RPBE on r2SCAN+rVV10 geometries predicts that a shorted metal-ferroelectric-metal structure of Pca2_1 Hf0.5Zr0.5O2(001) with Ti-terminated TiN(111) as top and bottom electrodes (8 cation planes thick, ordered alloy, rock-salt TiN strained to fit the film, abrupt single-domain model, polarization counted from cubic fluorite, with 1/6 O added for each outermost cation at its top interface, at the bottom electrode) (remark: the same calculation in r2SCAN+rVV10 missed its lab check; sensitive to spin; includes any change in the interface's bonding) has a change in the electron barrier on polarization switching (pointing away from the electrode minus toward it) of 0.50 eV.